- amorphous In-Ga-O with In:Ga = 1:1, H atom (of a hydroxyl; nearest O at 1.040 and 1.44 Å; its O has Ga at 1.89 Å (which has 4 O), In at 2.16 Å (5 O), In at 2.61 Å (6 O)) at interstitial H (charge +1; as a hydroxyl; nearest metals Ga at 2.4 Å, Ga at 2.7 Å, In at 2.8 Å, In at 2.8 Å and In at 2.8 Å): LAK on r2SCAN geometries (remark: such values missed their lab check, which had only other elements; a learned potential made the glass) C_Q (e²qQ/h) of ²H 0.111 MHz, electric field gradient asymmetry parameter 0.10
- amorphous In-Ga-O with In:Ga = 3:1, H atom (of a hydroxyl; nearest O at 1.022 and 1.49 Å; its O has In at 2.18 Å (which has 6 O), In at 2.20 Å (6 O), In at 2.24 Å (6 O)) at interstitial H (charge +1; as a hydroxyl; nearest metals In at 2.4 Å, In at 2.4 Å, In at 2.8 Å, In at 2.9 Å and In at 2.9 Å): r2SCAN (remark: such values missed their lab check, which had only other elements; a learned potential made the glass) C_Q (e²qQ/h) of ²H 0.144 MHz, electric field gradient asymmetry parameter 0.16
- amorphous mixed oxide of indium, gallium and zinc in the atomic proportions 2:1:1, H atom (neighbours In at 1.87 Å (which has 5 O), In at 2.06 Å (4 O); nearest O at 2.58 and 2.61 Å) at an O vacancy holding one H (charge -1; as H on metal; the missing O was bonded to 3 In and 1 Zn; nearest metals In at 1.8 Å, In at 2.1 Å, Zn at 2.2 Å, In at 2.3 Å and Ga at 3.2 Å): r2SCAN (remark: such values missed their lab check, which had only other elements; a learned potential made the glass; it may ionize in a larger cell; metals trap two of the electrons, and in HSE06 such forms are almost never as stable as charge +1) C_Q (e²qQ/h) of ²H 0.038 MHz, electric field gradient asymmetry parameter 0.46
- amorphous Ga-Zn-O with Ga:Zn = 1:2, H atom (of a hydroxyl; nearest O at 1.005 and 1.72 Å; its O has Ga at 1.94 Å (which has 4 O), Zn at 2.04 Å (4 O), Zn at 2.18 Å (2 O)) at interstitial H (charge -1; as a hydroxyl; nearest metals Ga at 2.5 Å, Zn at 2.6 Å, Zn at 2.7 Å, Zn at 2.8 Å and Ga at 2.8 Å): LAK on r2SCAN geometries (remark: such values missed their lab check, which had only other elements; a learned potential made the glass; metals trap two of the electrons, and in HSE06 such forms are almost never as stable as charge +1) C_Q (e²qQ/h) of ²H 0.183 MHz, electric field gradient asymmetry parameter 0.04
- amorphous InGaZnO4 of low density (5.24 g/cm³), H atom (neighbours Zn at 1.72 Å (which has 3 O), In at 1.84 Å (4 O); nearest O at 2.89 and 2.90 Å) at an O vacancy holding two H (charge 0; as two H on metals; the missing O was bonded to 1 In, 1 Ga and 1 Zn; nearest metals Ga at 1.7 Å, Zn at 2.0 Å, In at 2.6 Å, Zn at 3.0 Å and In at 3.6 Å): HSE06 on r2SCAN geometries (remark: such values missed their lab check, which had only other elements; a learned potential made the glass; includes a lasting rearrangement of the glass) C_Q (e²qQ/h) of ²H 0.066 MHz, electric field gradient asymmetry parameter 0.30
- amorphous In-Zn-O with In:Zn = 1:3, H atom (neighbours Zn at 1.64 Å (which has 3 O), Zn at 1.65 Å (3 O); nearest O at 2.67 and 2.73 Å) at an O vacancy holding one H (charge -1; as H on metal; the missing O was bonded to 1 In and 3 Zn; nearest metals Zn at 1.9 Å, Zn at 2.0 Å, Zn at 2.1 Å, In at 2.2 Å and Zn at 3.1 Å): r2SCAN (remark: such values missed their lab check, which had only other elements; a learned potential made the glass; it may ionize in a larger cell; metals trap two of the electrons, and in HSE06 such forms are almost never as stable as charge +1) C_Q (e²qQ/h) of ²H 0.082 MHz, electric field gradient asymmetry parameter 0.26
- amorphous In-Zn-O with In:Zn = 5:1, H atom (of a hydroxyl; nearest O at 1.002 and 1.64 Å; its O has In at 2.22 Å (which has 5 O), In at 2.26 Å (5 O), In at 2.27 Å (6 O)) at interstitial H (charge +1; as a hydroxyl; nearest metals In at 2.5 Å, In at 2.6 Å, In at 2.7 Å, In at 2.8 Å and Zn at 2.9 Å): LAK on r2SCAN geometries (remark: such values missed their lab check, which had only other elements; a learned potential made the glass) C_Q (e²qQ/h) of ²H 0.185 MHz, electric field gradient asymmetry parameter 0.06
- amorphous Ga-Zn oxide (Ga:Zn = 2:1), H atom (of a hydroxyl; nearest O at 1.008 and 1.56 Å; its O has Ga at 1.92 Å (which has 4 O), Zn at 2.05 Å (3 O), Zn at 2.28 Å (5 O)) at interstitial H (charge -1; as a hydroxyl; nearest metals Ga at 2.3 Å, Zn at 2.4 Å, Ga at 2.5 Å, Ga at 2.5 Å and Zn at 2.7 Å): r2SCAN (remark: such values missed their lab check, which had only other elements; a learned potential made the glass; metals trap two of the electrons; includes a lasting rearrangement of the glass) C_Q (e²qQ/h) of ²H 0.170 MHz, electric field gradient asymmetry parameter 0.12
- amorphous Ga-Zn-O with Ga:Zn = 1:1, H atom (of a hydroxyl; nearest O at 0.967 and 2.62 Å; its O has Ga at 2.05 Å (which has 3 O), Zn at 2.08 Å (4 O), Ga at 2.15 Å (5 O)) at interstitial H (charge -1; as a hydroxyl; nearest metals Ga at 2.5 Å, Ga at 2.6 Å, Zn at 2.6 Å, Zn at 2.9 Å and Zn at 3.4 Å): r2SCAN (remark: such values missed their lab check, which had only other elements; a learned potential made the glass; metals trap two of the electrons; includes a lasting rearrangement of the glass) C_Q (e²qQ/h) of ²H 0.297 MHz, electric field gradient asymmetry parameter 0.03
- amorphous In-Zn oxide (In:Zn = 1:5), H atom (of a hydroxyl; nearest O at 0.975 and 2.28 Å; its O has Zn at 2.04 Å (which has 4 O), Zn at 2.13 Å (4 O), Zn at 2.17 Å (5 O)) at interstitial H (charge +1; as a hydroxyl; nearest metals Zn at 2.4 Å, Zn at 2.4 Å, Zn at 2.5 Å, Zn at 2.8 Å and Zn at 2.8 Å): HSE06 on r2SCAN geometries (remark: such values missed their lab check, which had only other elements; a learned potential made the glass) C_Q (e²qQ/h) of ²H 0.274 MHz, electric field gradient asymmetry parameter 0.01
- amorphous In-Zn-O with In:Zn = 1:2, H atom (neighbours Zn at 1.60 Å (which has 3 O), Zn at 1.73 Å (3 O), Zn at 2.19 Å (3 O); nearest O at 2.42 and 2.63 Å) at an O vacancy holding one H (charge -1; as H on metal; the missing O was bonded to 4 Zn; nearest metals Zn at 1.7 Å, Zn at 1.7 Å, Zn at 1.9 Å, Zn at 2.3 Å and Zn at 3.2 Å): r2SCAN (remark: such values missed their lab check, which had only other elements; a learned potential made the glass; it may ionize in a larger cell; metals trap two of the electrons, and in HSE06 such forms are almost never as stable as charge +1) C_Q (e²qQ/h) of ²H 0.056 MHz, electric field gradient asymmetry parameter 0.76
- amorphous mixed oxide of indium, gallium and zinc in the atomic proportions 2:3:1, H atom (of a hydroxyl; nearest O at 0.967 and 2.56 Å; its O has Zn at 2.01 Å (which has 5 O), Ga at 2.16 Å (5 O), In at 2.31 Å (5 O)) at interstitial H (charge -1; as a hydroxyl; nearest metals Zn at 2.4 Å, In at 2.5 Å, In at 2.5 Å, Ga at 2.7 Å and Ga at 2.7 Å): HSE06 on r2SCAN geometries (remark: such values missed their lab check, which had only other elements; a learned potential made the glass; metals trap two of the electrons, and in HSE06 such forms are almost never as stable as charge +1) C_Q (e²qQ/h) of ²H 0.293 MHz, electric field gradient asymmetry parameter 0.02
- amorphous Ga-Zn oxide (Ga:Zn = 1:5), H atom (neighbours Zn at 1.57 Å (which has 3 O), Zn at 1.67 Å (3 O); nearest O at 2.54 and 2.67 Å) at interstitial H (charge -1; as H on metal; nearest metals Zn at 1.6 Å, Zn at 1.7 Å, Zn at 2.8 Å, Zn at 3.1 Å and Zn at 3.2 Å): LAK on r2SCAN geometries (remark: such values missed their lab check, which had only other elements; a learned potential made the glass; usually not the lowest form at this charge; includes a lasting rearrangement of the glass) C_Q (e²qQ/h) of ²H 0.089 MHz, electric field gradient asymmetry parameter 0.27
- amorphous In-Zn oxide (In:Zn = 2:1), H atom (neighbours Zn at 1.82 Å (which has 4 O), In at 1.98 Å (5 O); nearest O at 2.27 and 2.45 Å; H at 1.260 Å) at two interstitial H from a split H2 (charge 0; as one H on metal and a hydroxyl; the metals nearest to either H are Zn at 1.8 Å, In at 2.0 Å, Zn at 2.5 Å, In at 2.6 Å and In at 2.6 Å): r2SCAN (remark: such values missed their lab check, which had only other elements; a learned potential made the glass) C_Q (e²qQ/h) of ²H -0.031 MHz, electric field gradient asymmetry parameter 0.40
- amorphous mixed oxide of indium, gallium and zinc in the atomic proportions 4:1:1, H atom (of a hydroxyl; nearest O at 0.976 and 1.97 Å; its O has In at 2.09 Å (which has 6 O), In at 2.19 Å (5 O)) at interstitial H (charge +1; as a hydroxyl; nearest metals Zn at 2.5 Å, In at 2.6 Å, In at 2.6 Å, In at 3.3 Å and Zn at 3.4 Å): HSE06 on r2SCAN geometries (remark: such values missed their lab check, which had only other elements; a learned potential made the glass) C_Q (e²qQ/h) of ²H 0.262 MHz, electric field gradient asymmetry parameter 0.07
- amorphous In-Ga oxide (In:Ga = 1:5), H atom (of a hydroxyl; nearest O at 0.984 and 1.70 Å; its O has Ga at 1.98 Å (which has 5 O), In at 2.11 Å (4 O)) at interstitial H (charge -1; as a hydroxyl; nearest metals Ga at 2.4 Å, In at 2.6 Å, Ga at 2.6 Å, Ga at 2.9 Å and In at 3.2 Å): LAK on r2SCAN geometries (remark: such values missed their lab check, which had only other elements; a learned potential made the glass; metals trap two of the electrons, and in HSE06 such forms are almost never as stable as charge +1; includes a lasting rearrangement of the glass) C_Q (e²qQ/h) of ²H 0.228 MHz, electric field gradient asymmetry parameter 0.08